Calculated properties

DFT (PBEsol) gives SnGe2SiTe8 (space group P-4) (remark: without LO-TO splitting) a maximum zone-center phonon frequency (no LO-TO splitting) of 358 cm⁻¹.
r2SCAN meta-GGA gives Sc3Sb2Te (space group P-3m1) a ρ_0 × λ (∥ c) of 30.83 10⁻¹⁶ Ω m².
r2SCAN+D3(BJ)+SOC predicts that Ti2IrAg (space group P4/mmm) has an E_f of -0.4 eV per atom.
DSH gives LiCdIrH6 (space group F-43m) a calculated bandgap energy of 5.1 eV.
HISS predicts that Mn2Ge (space group P63/mmc) has a calculated bandgap energy of 0.0 eV.
HSE06 hybrid DFT gives PbMnF6 (space group R-3) an E_f of -2.5 eV per atom.
rMS-RPBEl gives Ca2CrMoO8 (space group I-4m2) a mean atomic volume of 15 A^3/atom.
PET-OMAD-S (machine-learned potential) gives Hf3ZrBi2P2 (space group P3m1) (remark: without LO-TO splitting) a maximum zone-center phonon frequency (no LO-TO splitting) of 387 cm⁻¹.
r2SCAN meta-GGA predicts that Ba3Zn3SbAs2H3 (space group R3) has a calculated bandgap energy of 1.4 eV.
vdW-DF2 gives Sr2AuO2Cl (space group R-3m) (remark: doubtful) a direction-averaged hole mass m_h (harmonic mean) of 6.737 m0.
CAM-B3LYP+SOC gives LaBiSc2O6 (space group R3) a C33 of 143.1 GPa, a C44 of 57.67 GPa, a VRH Poisson's ratio of 0.261, a longitudinal sound velocity v_l (polycrystalline) of 5.507 km/s, a speed of sound (shear waves, polycrystal) of 3.132 km/s and an elastic Debye temperature θ_D of 433.0 K.
HSE06 hybrid DFT predicts that PbSi3Ge4 (space group Pm) has a mean atomic volume of 24 A^3/atom.
r2SCAN+D3(BJ) gives LaBrI2 (space group Cmcm) ((010) plane strained biaxially by +1.5%) a mean atomic volume of 38 A^3/atom.
r2SCAN meta-GGA gives Mg2ScSn (space group P4/mmm) (at 4 GPa) a (V − V_0)/V_0 of -5.688 %.
RS-DDH predicts that O1-NiO2 (space group P-3m1) (+1.5% shear strain between [11-20] and [0001]) has a calculated minimum direct band gap of 2.533 eV.
MS1 gives CdCN2 (space group I-42d) a calculated bandgap energy of 2.8 eV.
MS2 gives Ta3Rh (space group Pm-3n) a mean atomic volume of 17 A^3/atom.
HSE06 hybrid DFT predicts that LaAuZn3 (space group I4mm) (remark: doubtful: it relaxed to a cell whose proportions differ from the given one's by over 8%) has a mean atomic volume of 21 A^3/atom.
r2SCAN+D4 predicts that Mg3ZnO4 (space group P4/mmm) (-4.5% [100] uniaxial strain, lateral dimensions fixed) has a calculated minimum direct band gap of 4.536 eV.
r2SCAN meta-GGA predicts that Mg2Pb3S3Se2 (space group R-3m) ((10-10) plane strained biaxially by -1%) has a mean atomic volume of 24 A^3/atom.
HSE06 hybrid DFT gives HfNbMo2C4 (space group Pmm2) a D(E) averaged from about 0.2 eV below to about 0.2 eV above E_F of 0.340 states/eV per atom.
In experiments on unstrained ZnO (zinc blende, F-43m), the band gap is 3.27 eV. PBEsol+D3 predicts that zinc-blende ZnO (uniaxial [001] strain of +3%) has a calculated minimum direct band gap of 0.561 eV.
vdW-DF gives Cd3ZnS3Te (space group R3m) an E_f of -0.8 eV per atom.
r2SCAN meta-GGA gives Cs2O8IBr (space group I-4m2) an E_f of -0.6 eV per atom.